Calculated properties

HSE run on La6O12Xe in R-3, no. 148 finished: computed energy gap = 2.43 eV
r²SCAN run on C8InNb16PbSi6 in P-6m2, no. 187 finished: computed energy gap = 0.00 eV
HSE run on Mg6O78PdTe35 in P1, no. 1 finished: computed energy gap = 1.92 eV
r²SCAN+rVV10 run on Se4Te2W3 in C2/m, no. 12 finished: computed energy gap = 0.00 eV
r²SCAN run on CoSi3Zr3 in Pnma, no. 62 finished: computed energy gap = 0.00 eV
HSE run on NdO2TeTm in I4mm, no. 107 (remark: 4f levels left out) finished: computed energy gap = 1.88 eV
HSE run on Al4O9Zn3 in C2/c, no. 15 finished: computed energy gap = 5.17 eV
DD-RSH-CAM with spin-orbit coupling run on AlCuN4Si2 in I-4, no. 82 finished: computed energy gap = 4.35 eV
HSE run on Mg32OTe31 in P-43m, no. 215 finished: computed energy gap = 2.56 eV
HSE run on NaNbS6 in Cc, no. 9 finished: computed energy gap = 1.80 eV
HSE run on Be3MgTe4 in I-42m, no. 121 finished: computed energy gap = 2.73 eV
HSE run on Gd12In3O24Pb in R-3, no. 148 finished: computed energy gap = 1.11 eV
r²SCAN+rVV10 run on CeO4Th in P6_3mc, no. 186 finished: computed energy gap = 1.87 eV
DD-r²SCANH with spin-orbit coupling run on ordered Hg0.25Zn0.75Te in I-42m, no. 121 finished: computed energy gap = 1.40 eV
r²SCAN run on Cu2HgS2SiTe2 in C2, no. 5 finished: computed energy gap = 0.38 eV
HSE run on In3Al3SiS8 in P4222 finished: computed energy gap = 0.99 eV
HSE run on RuP in P-1 finished: computed energy gap = 0.00 eV
DD-RSH-CAM with spin-orbit coupling run on MgRuS2 in P-3m1, no. 164 finished: computed energy gap = 2.00 eV
HSE run on Ba3InSb3 in Cmce, no. 64 finished: computed energy gap = 0.70 eV
HSE run on Si7B5C7 in Cm finished: computed energy gap = 3.04 eV
HSE run on Mg3TeO6 in Pna21 finished: computed energy gap = 4.78 eV
r²SCAN+U+rVV10 run on B3Fe9H8NO40Si12 in Cm, no. 8 finished: computed energy gap = 2.93 eV
r²SCAN run on B2BiGaO6 in R-3c, no. 167 finished: computed energy gap = 4.50 eV
r²SCAN+rVV10 run on GeAsS3F in C2/m finished: computed energy gap = 2.40 eV
r²SCAN+rVV10 run on MoO2Cl2 (molybdenum dichloride dioxide) in Cmc2_1, no. 36 finished: computed energy gap = 2.52 eV
HSE run on KNbSe2 in P2_1/m, no. 11 finished: computed energy gap = 0.00 eV
HSE run on CsLaMgTe2S in Cmc21 finished: computed energy gap = 2.92 eV
HSE run on NiO12W3Zr in R-3, no. 148 finished: computed energy gap = 5.03 eV
HSE run on KLaBiScO6 in Pc finished: computed energy gap = 3.46 eV
HSE run on RuSTe in Pbca, no. 61 finished: computed energy gap = 1.36 eV
HSE run on As4O6 (arsenic trioxide) in Cmcm, no. 63 finished: computed energy gap = 5.28 eV; vs measured: As4O6 (phase not stated): band gap 4.0 eV (approximate value)
GGA-PBEsol run on HfN2Y in R-3m, no. 166 finished: computed energy gap = 0.00 eV